Computed values

rVV10 run on W2Mo3S6Se4 (space group Cm), sheet, 1 layer finished: CBM effective mass = 0.52 m0
DFT-PBEsol run on monoclinic Hf5Zr2N2 (space group C2/m), C dopant on a N site (CN), 1 in 8 (remark: doubtful: two programs disagree under PBEsol) finished: energy of substitution = 2.19 eV
DFT-HSE06 run on IrSn2 (space group Fm-3m), (311) surface, 9.6 Å film finished: D(E) averaged from about 0.2 eV below to about 0.2 eV above EF = 0.457 states/eV per atom
DFT-PBEsol run on rhombohedral La3Pt4 (space group R-3), Pd dopant on a Pt site (PdPt) (site 2 of 3), 1 in 16 finished: D(E) averaged from about 0.4 eV below to about 0.4 eV above EF = 0.495 states/eV per atom
SOGGA run on rhombohedral Hf3Zr5N8 (space group R-3m), Bi dopant on a Zr site (BiZr) (site 3 of 3), 1 in 10 finished: D(E) averaged from about 0.4 eV below to about 0.4 eV above EF = 0.324 states/eV per atom
DFT-PBEsol run on cubic Y2NiZn (space group Fm-3m), Co dopant on a Ni site (CoNi), 1 in 8 finished: energy of substitution = 0.45 eV
DFT-r2SCAN run on hexagonal Ti4SnSiN2 (space group P-6m2) finished: D(E) averaged from about 0.4 eV below to about 0.4 eV above EF = 0.549 states/eV per atom
rVV10 run on monoclinic Hf2SnS5Se (space group Cm), ultrathin sheet, 1 layer (remark: doubtful) finished: E_vac − E_VBM = 6.40 eV
r2SCAN+D4+SOC run on triclinic CuC3NH4I (space group P-1), ultrathin sheet, 1 layer finished: E_vac − E_VBM = 4.38 eV
rVV10 run on triclinic LiInI4O12 (space group P-1), ultrathin sheet, 2 layers finished: energy of cleavage = 0.70 J/m²
HLE16 run on CdHg2S3 (space group Cc), (010) surface, 18.6 Å film finished: E_vac − E_VBM = 7.26 eV
v2-sregTM run on monoclinic AgSn2Bi (space group P2_1/m) finished: D(E) averaged from about 0.4 eV below to about 0.4 eV above EF = 0.451 states/eV per atom
PET-OMat-S (machine-learned potential) run on trigonal FeCoNi3 (space group P3m1) finished: c44 = 58.70 GPa, VRH Poisson's ratio = 0.295
DFT-PBEsol run on tetragonal In2GaAsSb2(100) surface (space group I-4m2), 4.4 Å film finished: E_vac − E_VBM = 4.76 eV
HSE03 run on tetragonal Zr2Ni2Ag (space group P4/mbm) finished: D(E) averaged from about 0.4 eV below to about 0.4 eV above EF = 0.580 states/eV per atom
DFT-PBEsol run on tetragonal Ba2SrLu2O5Te (space group I4/mmm) finished: CBM effective mass = 0.46 m0
DFT (LDA) run on triclinic SnBGe10 (space group P1), middle pair finished: calculated energy separation between the highest filled and lowest empty states = 0.000 eV
DFT-PBEsol run on tetragonal AuZn2Ga(110) surface (space group P4/mmm), 4.9 Å film finished: D(E) averaged from about 0.2 eV below to about 0.2 eV above EF = 0.337 states/eV per atom
DFT-PBEsol run on rhombohedral Y3Fe8Ni (space group R-3m), neutral Fe vacancy (VFe) (6-fold site), 36-atom cell finished: D(E) averaged from about 0.4 eV below to about 0.4 eV above EF = 1.078 states/eV per atom, spin polarization near EF = -28.33 %, net spin magnetic moment per cell = 45.09 μ_B, maximum site-projected spin moment = 2.289 μ_B
rev-vdW-DF2 run on trigonal PbSn2Se2Te(11-20) surface (space group P3m1), 4.3 Å film (remark: doubtful: it includes the strain energy of another functional's geometry) finished: surface energy γ = 0.33 J/m²
DFT-HSE06 run on trigonal UV2O6 (space group P-31m), Nb dopant on a vanadium site (Nb_V), 16.7% Nb finished: net spin magnetic moment per cell = 12 μ_B, maximum site-projected spin moment = 1.418 μ_B
HSE06+D3 run on monoclinic SnGeSSe3 (space group P2_1/m), ultrathin sheet, 1 layer finished: E_vac − E_VBM = 6.40 eV
DFT-r2SCAN run on tetragonal Ti4NbGa3 (space group I4/mmm), Ge dopant on a Ga site (GeGa) (14-fold site), 1 in 12 finished: energy of substitution = 0.11 eV
DFT-r2SCAN run on MoPtPdNi (space group P4mm), (110) surface, 5.7 Å film finished: mean nearest-neighbor separation = 2.556 Å, film thickness (nucleus to nucleus) = 3.961 Å, minimum nearest-neighbour distance = 2.475 Å
DFT-PBEsol run on monoclinic MgAs4 (space group P2_1/c) finished: bulk modulus = 49 GPa
PBEsol+D3(BJ) run on monoclinic AuSn3Sb(001) surface (space group P2_1/c), 17.8 Å film finished: workfunction = 4.13 eV
PBEsol+DMFT run on CsCl-type ScCo(110) surface, 6.5 Å film finished: maximum long-time d-shell magnetic moment in the paramagnetic phase = 0.558 μ_B, max. d-shell μ_inst = 1.528 μ_B, mass enhancement m*/m = 1.665
HISS run on Au2Ag3Zn6, thin (001)-oriented layer, about 10 Å thick (on the ordered crystal's own axes), with Hg for the outermost Au finished: workfunction = 4.52 eV
HSEsol run on SrHN (space group Pnma), (001) surface, 11.1 Å film finished: calculated direct gap Eg,dir = 2.094 eV
DFT-HSE06 run on Sr2ZrTiO6 (space group C2/m), Ba substituting for Sr, 1 in 6 finished: calculated largest energy gap near the Fermi level = 4.130 eV, calculated energy separation between the highest filled and lowest empty states = 4.130 eV
vdW-DF-C09 run on Y4AuGaO (space group P21/m) finished: D(E) averaged from about 0.4 eV below to about 0.4 eV above EF = 0.446 states/eV per atom
HISS run on Fe2Pt3Al (space group Cmmm) finished: net magnetization = 1.18 Bohr magnetons per atom